First-principles data

Compound & Space group & Case & Functional & Density of states within about 0.2 eV of the Fermi level [states/eV per atom] & Energy relative to the unstrained cell [meV/atom] & Uniaxial stress, positive in tension [GPa] \\
\hline
orthorhombic Cu2 Ge1 S3 & Imm2 & -1.2% [001] uniaxial strain & r²SCAN+rVV10 & 0.065 & 0.457 & -0.668 \\